DFT results

formula	symmetry	functional	energy spacing of the two uppermost valence bands [eV]
K2Pt(CO3)2	C2/m, No. 12	DFT (r2SCAN)	0.54
RbSb(SO4)F2	Pna2_1, No. 33	DFT (r2SCAN)	0.00
C5H4O3	P2_1/c, No. 14	r²SCAN+rVV10	0.00
Sr2PtHfO6	P2_1/c, No. 14	DFT (r2SCAN)	0.00
Lu2GeI2	R-3m, No. 166	r²SCAN+rVV10	0.00
LaSF	P-6m2, No. 187	DFT (r2SCAN)	0.00
Bi2CuSbSe5	Cmc2_1, No. 36	r²SCAN+rVV10	0.00
CsBeBr3	C2/m, No. 12	r²SCAN+rVV10	0.00
C5HBrClN3S	P2_1/c, No. 14	r²SCAN+rVV10	0.00
NaLa2AlS5	Cmc21	DFT (r2SCAN)	0.19
C13H18N6O	P-1, No. 2	r²SCAN+rVV10	0.19
Sr2SnSeS3	Ama2, No. 40	r²SCAN+rVV10	0.28
Cs6CaF8	R-3, No. 148	DFT (r2SCAN)	0.01
Mg2Nb2O7	P-1	DFT (r2SCAN)	0.01
C12H11N5O	P2_1, No. 4	r²SCAN+rVV10	0.00
Ga3Al2P3S3	Pmm2, No. 25	DFT (r2SCAN)	0.04